{"compound": "tetragonal Ba3Co2O6", "space_group": "I4/mmm", "method": "r²SCAN+U", "calculated band gap [eV]": 1.29}